Computed values

* wz-AlN with a cation-site La concentration of 8.33%, (0001)-oriented film at +1% biaxial strain, single Al44La4N48 special quasirandom structure, lowest unconstrained polarization-switching path found for 48 formula units: r2SCAN meta-GGA (remark: not checked against measurements) ferroelectric switching energy barrier 53.2 meV per formula unit
* F on Se's site in free-standing monolayer 1T-HfSe2: dielectric-dependent range-separated hybrid r²SCAN most stable charge state for EF at midgap 1 e, maximum stable charge state 1 e, stable charge state, min. 0.00 e
* the reaction Al(hfac)(CH3)* → Al(CH3)* + hfac* on Ru(0001), hfac: hexafluoroacetylacetonate: harmonic transition-state theory on rev-vdW-DF2 (remark: this method missed its lab check on barriers) log10 kf(200 °C) in s⁻¹ 1.2, log10 kf(300 °C) in s⁻¹ 3.4, log10 kf(400 °C) in s⁻¹ 4.9, log10 of the reverse rate constant in s⁻¹ at 300 °C, per site at unit coverages 11.0
* amorphous In-Ga-Zn oxide (In:Ga:Zn = 1:1:2), Zn atom (bonded to 3 O; to 4 O without the defect; 2.99 Å from the defect) at interstitial H (charge -1; as a hydroxyl; nearest metals Zn at 2.4 Å, Ga at 2.6 Å, Ga at 2.7 Å, Zn at 3.0 Å and Ga at 3.0 Å): r2SCAN meta-GGA (remark: not checked against measurements; a learned potential made the glass; metals trap two of the electrons, and in HSE06 such forms are almost never as stable as charge +1; without the cell's charged background, about 0.2 eV higher per unit of positive charge; with the core hole its sign may differ) initial-state contribution to the Zn 1s binding energy shift from the average over Zn atoms in the defect-free film 0.38 eV, defect-induced initial-state shift in the Zn 1s binding energy of the same atom 0.90 eV
* gas-phase reaction BiH3 + H2O → BiH2(OH) + H2: transition-state theory on ωB97M(2)//PBE0-D3(BJ) (remark: not checked against measurements; the barrier from the reactants' complex may be much higher) log10(k′/s⁻¹), with k′ the pseudo-first-order rate constant at 100 Pa co-reactant and 200 °C -14.5, log10(k′/s⁻¹), with k′ the pseudo-first-order rate constant at 100 Pa co-reactant and 300 °C -11.3, log10(k′/s⁻¹), with k′ the pseudo-first-order rate constant at 100 Pa co-reactant and 400 °C -9.0
* bond scission of adsorbed BH2Cl that gives BHCl* and H* on tungsten (110): optB88-vdW//rev-vdW-DF2 (remark: not checked against measurements) ΔE of reaction with adsorbates at infinite separation -0.01 eV
* gas-phase reaction GaF3(OMe2) → GaF3 + Me2O: a collision-limit estimate on ωB97M-V//PBE0-D3(BJ) (remark: not checked against measurements) maximum possible log10 k∞ at 200 °C, k∞ in s⁻¹ 3.7, maximum possible log10 k∞ at 300 °C, k∞ in s⁻¹ 6.1, maximum possible log10 k∞ at 400 °C, k∞ in s⁻¹ 7.8
* OH on O/Mo(110) at an O precoverage of 6.2 atoms/nm², supercell area of 1.12 nm²: optB88-vdW//rev-vdW-DF2 (remark: the same calculation in rev-vdW-DF2 missed its lab check on clean surfaces) formation energy ΔEf with respect to gaseous H2O and H2 -1.34 eV, weakening of adsorption relative to the clean surface (positive if weaker) 0.13 eV
* polar orthorhombic (Pca21) HfO2 with Sc on 6.25% of the cation sites, compensating vacancies on 1.56% of the O sites and uncompensated vacancies on 1.56% of the O sites, stress-free, one quasi-random Hf30Sc2O62 cell: DFT-LDA (remark: not checked against measurements) Hill bulk modulus, BH 230 GPa, VRH shear modulus 110 GPa
* Be-doped GaAs (F-43m, 6.9×10²⁰ cm⁻³, 3.12% of Ga sites substituted), non-SOC calculation, ordered array of neutral impurities, host at its undoped r2SCAN lattice constants: LAK on r²SCAN geometries (remark: not checked against measurements) M_rms·V_cell for dopant scattering of holes (q = 0.55 Å⁻¹, states 0.27 eV from Ev) 21 eV Å³
* gaseous As(CF3)2⁺, singlet, rearranged, cation of: bis(trifluoromethyl)arsenic: ωB97X-D3(BJ) shortest As–C interatomic distance 2.050 Å
* Si(111), with one H on each top Si atom, ordered monolayer of the alkene C6H12 (Si-H* + R-CH=CH2 → Si-CH2CH2R*, R = butyl), 5.21 molecules per nm², 2 per cell: r²SCAN+rVV10 on rev-vdW-DF2 geometries (remark: this kind of calculation missed its lab check; such changes were mostly too negative) ΔΦ (vacuum level shift, no band bending) -0.90 eV
* wurtzite AlN alloyed with Zn and W at 12.5% and 4.17% of the cation sites, respectively, zero external stress, random alloy modelled by one Al40Zn6W2N48 SQS: r2SCAN meta-GGA (remark: the same calculation in r2SCAN+rVV10 missed its lab check) kt2 (electromechanical coupling) 6.5 %
* rutile TiO2 with 1 Ti replaced by Al and 1 O by F in a supercell of 8 formula units, lowest-energy configuration found, (101) film epitaxially strained to MoO2, space group P1, ideal rutile axes, single domain at 0 K and constant strain: DFT (PBEsol) (remark: the same calculation in r2SCAN+rVV10 missed its lab check; functionals disagree on how polar it is; for one orientation of the dopants; the cell is polar, so this may be a frozen ferroelectric's response; undoped rutile TiO2 comes out much too soft) large-signal εr (E ⊥ film plane, ±1 MV/cm) 96.5, field-induced polarization perpendicular to the film at 1 MV/cm, for the stiffer field polarity 7.49 μC cm⁻², energy density ∫E dP on charging to 1 MV/cm in the stiffer of the two out-of-plane directions 3.62 J/cm³
* amorphous indium gallium zinc oxide with an atomic ratio of In:Ga:Zn = 1:3:6, O atom (neighbours Ga at 1.84 Å (which has 3 O), Ga at 1.93 Å (5 O), In at 2.14 Å (5 O); 5.65 Å from the defect) at an O vacancy holding one H (charge 0; as H on metal; the missing O was bonded to 1 Ga and 3 Zn; nearest metals Ga at 1.8 Å, Zn at 2.0 Å, Zn at 2.0 Å, Zn at 2.6 Å and In at 3.3 Å): LAK on r²SCAN geometries (remark: a learned potential made the glass; this form is never the stable one in HSE06) s-channel spin population in the atom's projector augmented-wave sphere 0.006 electrons, spin-up minus spin-down p occupancy of the atom's PAW sphere 0.081 electrons
* bare hexagonal La2O3(0001), reaction HfCl4 → HfCl3* + Cl* (dissociative adsorption), 1.20 nm² supercell: r²SCAN+rVV10 (remark: the saddle may be that of another motion) Bader charge of the reacting La atom at the transition state 2.09 e, Bader charge of the reacting O atom at the transition state -1.30 e, Bader charge of the reacting Hf atom at the transition state 2.42 e, Bader charge of the reacting Cl atom at the transition state -0.77 e